Calculated properties

AsS$_2$ (#4), zinc dopant on an arsenic site (ZnAs) (site 3 of 4), 1 out of 8
functional: r2SCAN+D3(BJ)
net spin moment of the cell: 1 μB
largest spin moment on one atom: 0.227 μB

SrMgNiGa (#160)
functional: MS-PBEl
density of states within about 0.2 eV of the Fermi level: 0.545 states/eV per atom
mean Fermi velocity: 5.226 10⁵ m/s

Cs$_2$InCl$_5$ (#123), tellurium dopant on a chlorine site (TeCl) (6-fold site), 1 out of 20
functional: r2SCAN meta-GGA
net spin moment of the cell: 1 μB
largest spin moment on one atom: 0.553 μB

TaB$_2$ (#164), magnesium dopant on a tantalum site (MgTa), 1 out of 18
functional: HSE06 hybrid DFT
remark: doubtful: it includes the strain energy of another functional's geometry
substitution energy: 0.47 eV

Hf$_2$Co$_6$B (#123), vanadium dopant on a hafnium site, 1 out of 8
functional: DFT (PBEsol)
density of states within about 0.4 eV of the Fermi level: 0.862 states/eV per atom
spin polarisation near the Fermi level: -33.98 %
net spin moment of the cell: 9.174 μB
largest spin moment on one atom: 0.626 μB

Pd$_4$AuCu (#123)
functional: HSEsol
density of states within about 0.2 eV of the Fermi level: 0.589 states/eV per atom

ZnAl$_3$, (110)-oriented slab, approximately 8 Å thick, {100} in cubic notation, with cadmium replacing the outermost aluminum
functional: HSE06 hybrid DFT
calculated band gap: 0.00 eV

perovskite SrIrO$_3$(100) slab (#62), 5.6-Å-thick slab
functional: DFT-LDA
remark: doubtful: it includes the strain energy of another functional's geometry
surface energy: 1.47 J/m2

Sc$_2$AgGa (#225)
functional: r2SCAN meta-GGA
lattice constant a: 6.771 Å

SrNiSnPb$_2$ (#107)
functional: DFT (PBEsol)
volume: 25.8 Å³/atom

InGaO$_3$ II, iridium dopant on a gallium site (IrGa), 1 out of 6
functional: DFT (PBEsol)
substitution energy: 5.73 eV

MgSc$_4$In$_3$ (#51), zirconium dopant on a scandium site (ZrSc) (site 2 of 2), 1 out of 16
functional: DFT (PBEsol)
density of states within about 0.4 eV of the Fermi level: 0.832 states/eV per atom